First-principles data

| compound | symmetry | system | functional | DOS within ~0.4 eV of E_F [states/eV per atom] |
|---|---|---|---|---|
| D022 niobium trialuminide | I4/mmm, #139 | Sb-on-Al substitution (site 1 of 2), 1 out of 27 | PBEsol | 0.257 |